{"compound": "Ge₃Lu₅", "space_group": "P6₃/mcm, No. 193", "method": "r2SCAN", "net magnetization [μB/atom]": 0.00}
{"compound": "BiInSi₂", "space_group": "I4̄2d, No. 122", "method": "r2SCAN+rVV10", "net magnetization [μB/atom]": 0.00}
{"compound": "Mg₁₅S₁₆Zn", "space_group": "Im3̄m, No. 229", "method": "r2SCANh", "net magnetization [μB/atom]": 0.00}
{"compound": "AlCuOS", "space_group": "P4/nmm, No. 129", "method": "r2SCAN", "net magnetization [μB/atom]": 0.00}
{"compound": "Ni2TiIn", "space_group": "Fm-3m", "method": "r2SCAN", "net magnetization [μB/atom]": 0.00}
{"compound": "MgN₄P₂", "space_group": "I4̄, No. 82", "method": "r2SCAN+rVV10", "net magnetization [μB/atom]": 0.00}
{"compound": "InNb₃O₉", "space_group": "P2₁, No. 4", "method": "HSE06", "net magnetization [μB/atom]": 0.00}
{"compound": "CoHfZn", "space_group": "Cmcm, No. 63", "method": "r2SCAN", "net magnetization [μB/atom]": 0.00}
{"compound": "rhombohedral germanium telluride", "method": "r2SCAN+D4", "net magnetization [μB/atom]": 0.00}
{"compound": "Ta₂Tc", "space_group": "I4/mmm, No. 139", "method": "r2SCAN", "net magnetization [μB/atom]": 0.00}
{"compound": "Al₂CoMn", "space_group": "P4/mmm, No. 123", "method": "r2SCAN", "net magnetization [μB/atom]": 0.63}
{"compound": "NbP", "space_group": "P-6m2", "method": "r2SCAN+rVV10", "net magnetization [μB/atom]": 0.00}
{"compound": "rhombohedral antimony telluride", "space_group": "R3̄m, No. 166", "method": "rev-vdW-DF2", "net magnetization [μB/atom]": 0.00}
{"compound": "La₂NiRh₂", "space_group": "Cmce, No. 64", "method": "r2SCAN", "net magnetization [μB/atom]": 0.00}
{"compound": "Al₂GaP₃", "space_group": "Cc, No. 9", "method": "B3LYP", "net magnetization [μB/atom]": 0.00}
{"compound": "MgO₄SnZn", "space_group": "Imma, No. 74", "method": "r2SCAN+rVV10", "net magnetization [μB/atom]": 0.00}
{"compound": "BaAu5", "space_group": "P6/mmm", "method": "revTPSS", "net magnetization [μB/atom]": 0.00}
{"compound": "Ba₂Ge₃Mg₆", "space_group": "P6̄2m, No. 189", "method": "r2SCAN", "net magnetization [μB/atom]": 0.00}
{"compound": "AuBi₂Rb", "space_group": "P2/m, No. 10", "method": "r2SCAN+rVV10", "net magnetization [μB/atom]": 0.00}
{"compound": "Ag₁₆Al₇AsB₈O₃₂", "space_group": "I4̄, No. 82", "method": "HSE06", "net magnetization [μB/atom]": 0.00}
{"compound": "CuHfSi₂", "space_group": "P4/nmm, No. 129", "method": "PBEsol", "net magnetization [μB/atom]": 0.00}
{"compound": "GeMnSc", "space_group": "Pnma, No. 62", "method": "r2SCAN", "net magnetization [μB/atom]": 0.00}
{"compound": "CsMgScSe₃", "space_group": "Cmcm, No. 63", "method": "HSE06", "net magnetization [μB/atom]": 0.00}
{"compound": "BiLi₅", "space_group": "P3̄m1, No. 164", "method": "r2SCAN", "net magnetization [μB/atom]": 0.00}
{"compound": "magnesium tellurite", "space_group": "Pnma, No. 62", "method": "r2SCAN+U", "net magnetization [μB/atom]": 0.00}
{"compound": "TiCoPt", "space_group": "I4mm", "method": "r2SCAN", "net magnetization [μB/atom]": 0.44}
{"compound": "BC₄MoTi₄", "space_group": "I4/m, No. 87", "method": "r2SCAN", "net magnetization [μB/atom]": 0.00}
{"compound": "CoHfPt₂", "space_group": "P4/mmm, No. 123", "method": "r2SCAN", "net magnetization [μB/atom]": 0.00}
{"compound": "LaPt₃S₄", "space_group": "Pm3̄n, No. 223", "method": "LDA", "net magnetization [μB/atom]": 0.00}
{"compound": "Ga2AlAsSe3", "space_group": "P1", "method": "r2SCAN", "net magnetization [μB/atom]": 0.00}
{"compound": "MoTaTe₄", "space_group": "Pmn2₁, No. 31", "method": "vdW-DF-cx", "net magnetization [μB/atom]": 0.00}
{"compound": "potassium chromite", "space_group": "P6₃/mmc, No. 194", "method": "r2SCAN+rVV10", "net magnetization [μB/atom]": 0.00}